First-principles data

MACE-MPA-0+D3(BJ) (machine-learned potential) run on ZrSnS₃Se [P3m1], Al_{Sn} defect (site 1 of 2), 1/6 substitution finished: substitution energy = -0.83 eV
SevenNet-0 (machine-learned potential) run on Ti4MnSe8 [R-3m], Pb substituting for Ti (site 2 of 2), 1 in 16 finished: substitution energy = 2.89 eV
SevenNet-l3i5 (machine-learned potential) run on Sr₃Sn₂O₇ [Cmcm], Br_{O} defect (site 1 of 4), 1/28 substitution finished: substitution energy = 3.52 eV
DFT-r2SCAN run on LaPdAuIn [R3m], Li_{Au} defect, 1/8 substitution finished: substitution energy = 0.67 eV
DFT-r2SCAN run on NiAs-type SnCu [P63/mmc], Ti substituting for Sn, 1 in 16 finished: substitution energy = 0.66 eV
DFT-HSE06 run on B20 CoSi [P2₁3], W_{Co} defect, 1/16 substitution (remark: doubtful: it includes the strain energy of another functional's geometry) finished: substitution energy = 1.99 eV
r2SCAN+SOC run on L12 TiAl₃ [Pm-3m], Nb_{Al} defect, 1/24 substitution finished: substitution energy = -0.05 eV
DFT-HSE06 run on Ta₂GaC MAX phase [P6₃/mmc], Zr_{Ta} defect, 1/16 substitution finished: substitution energy = -0.58 eV
DFT-HSE06 run on Ta3B4 [Immm], Bi substituting for Ta (7-fold site), 1 in 15 (remark: doubtful: it includes the strain energy of another functional's geometry) finished: substitution energy = 8.08 eV
DFT-PBEsol run on K₂InBiBr₆ [R3], Cd_{In} defect, 1/4 substitution (remark: doubtful) finished: substitution energy = 0.52 eV
MACE-MPA-0 (machine-learned potential) run on Ba2TlNbO6 [I4/m], In substituting for Tl, 1 in 4 finished: substitution energy = -2.45 eV
DFT-r2SCAN run on Ca₂RhNi₃Sb₄ [C222], Fe_{Ni} defect (4-fold site), 1/9 substitution finished: substitution energy = 0.53 eV